crystal & system & method & remark & grafting density σ with minimum energy per molecule (σ = 2.25, 2.69 or 3.37) [molecules/nm²] \\
\hline
unmodified titanium (0001) & ordered monolayer of the carboxylic acid C11H5F17O2 (R-COOH → RCOO* + ½ H2, R = 1H,1H,2H,2H-perfluorodecyl) & optB88-vdW on rev-vdW-DF2 geometries & this kind of calculation missed its lab check; r2SCAN+rVV10's magnetism here may be an artefact; at one density or more, a carboxylate has bent over, and binds through its carbon too; at one density or more, without spin, though the layer may be magnetic & 2.69 \\